{"formula": "amorphous InGaZnO4 cooled from the melt at 270 K/ps", "case": "O atom (bonded to 2 In and 1 Ga; 3.09 Å from the defect) at an O vacancy (charge 0; the missing O was bonded to 1 In and 2 Ga; nearest metals Ga at 1.4 Å, Ga at 1.5 Å, In at 2.3 Å, In at 3.3 Å and In at 3.7 Å)", "xc": "HSE06 on r2SCAN geometries", "remark": "such values missed their lab check; a learned potential made the glass; includes a lasting rearrangement of the glass", "quadrupole coupling C_Q of ¹⁷O [MHz]": 5.57}